Hf3ZrO8 (space group P1), interstitial Zr by r2SCAN with HSE06 band edges (remark: further charges may be stable) → (+1/0) donor level below the conduction band 1.75 eV
tetragonal BaTiO3 (space group P4mm), Zr on Ba's site by r2SCAN with HSE06 band edges (remark: further charges may be stable; By its imaginary polar vibration the perfect crystal would distort at 0 K, and these numbers are for the undistorted form) → (+2/+1) double donor level below the conduction band 0.00 eV, (+1/0) donor level below the conduction band 0.00 eV